DFT (r2SCAN) predicts that PbCdSn2Se4 in Cmme (remark: doubtful: it includes the strain energy of another functional's geometry) has an enthalpy of formation of -0.50 eV per atom.
DFT (LDA) gives RuIrO4 in Pmn2_1 a calculated bandgap of 0.00 eV.
hybrid DFT (HSE06) predicts that Pb2AlNbO6 in Fm-3m (+2.4% uniaxial strain along [110], other dimensions held) (remark: doubtful) has a conduction-band effective mass of 0.30 m₀.
PET-OMat-S (machine-learned potential) predicts that V2CrMn3 in R-3m has a bulk modulus of 213 GPa.
HSE06+D3(BJ) predicts that Nb2SnVS8 in Pmm2 (remark: doubtful: the cells may be in different spin or electronic states, so their differences needn't come from the stated change) has a net magnetization of 0.09 Bohr magnetons per atom.
DFT (r2SCAN) predicts that TlNiAlF6 in P312 (+3.6% biaxial strain in the (0001) plane, other dimensions held) (remark: doubtful) has a conduction-band effective mass of 5.79 m₀.
DFT (r2SCAN) predicts that hcp Cu in P63/mmc has a ρ of 9.181 g/cc, an average nearest-neighbour interatomic distance of 2.533 Å, a lattice parameter a of 2.534 Å, a lattice parameter c of 4.135 Å and a closest interatomic contact involving copper of 2.533 Å. As measured, Cu (fcc, Fm-3m) has a density of 8.9 g/cm³.
hybrid DFT (HSE06) gives TaWNiAl5 in Pmm2 a lowest optical-branch frequency at the BZ center (negative for an imaginary mode) of 110.0 cm^-1.
DFT-PBEsol gives MgCdHg2S4 in R3m (remark: doubtful: the gap is so narrow that the bands may be inverted) a directionally averaged hole effective mass (harmonic mean) of 0.132 m₀.
hybrid DFT (HSE06) gives Ga2Al3AsSb4 in Cm a lattice parameter a of 22.29 Å, a length of lattice vector b of 4.291 Å, a lattice parameter c of 6.057 Å, a ρ of 4.659 g/cc, an average nearest-neighbour interatomic distance of 2.586 Å and a β angle of the conventional unit cell of 105.8 deg.
PET-OMAD-S+D3(BJ) (machine-learned potential) gives Lu2GeBr2 in P-3m1 a volume per atom of 24.8 A^3/atom.
hybrid DFT (HSE06) predicts that Ag5Pt2 in I4/mmm (on the lattice of Ag5Cu2) has an electronic density of states near the Fermi level (within about 0.2 eV) of 0.393 states/eV per atom.
r2SCAN+D3(BJ) predicts that C12H18Cd2Cl4N6Se2 in P-1 has a ρ of 2.390 g/cc, an average nearest-neighbour interatomic distance of 1.348 Å, a lattice parameter a of 7.672 Å, a length of lattice vector b of 8.682 Å, a lattice parameter c of 8.779 Å and a mean first-shell distance ⟨R⟩ for the Se site of 1.852 Å.
DFT-PBEsol gives RbScSSe in R3m a volume per atom of 25.1 A^3/atom.
MACE-MPA-0 (machine-learned potential) gives Ni2PdIn2 in P3m1 a lowest optical-branch frequency at the BZ center (negative for an imaginary mode) of 64.85 cm^-1.
MS1 gives IrCoAl2 in P4/mmm an electronic density of states near the Fermi level (within about 0.2 eV) of 0.217 states/eV per atom, an average Fermi velocity of 6.033 10⁵ m/s, a spin polarization around the Fermi energy of 36.71 % and a maximum site-projected spin moment of 0.616 μB.